DFT results

compound	space group	system	method	remark	result
HfSiC2	No. 8	-	DFT-PBEsol	-	bulk modulus 174 GPa
Zr4Si2CN	No. 164	-2.25% (0001) biaxial strain	DFT-HSE06	without LO-TO splitting	highest zone-center phonon 612 cm-1
Li4CuNI2	Immm	-	r2SCAN+rVV10	-	volume 20 Å³/atom
Zn3Pt3Zr2Hf	No. 38	-	PET-OMAD-S (machine-learned potential)	-	formation energy -0.8 eV/atom